Simulation summary

Compound & Symmetry & Functional & Re ε$_r$ at 633 nm wavelength & Imaginary permittivity ε″ at 633 nm \\
\hline
ScCuAg & P4/nmm & r²SCAN & 5.6 & 18 \\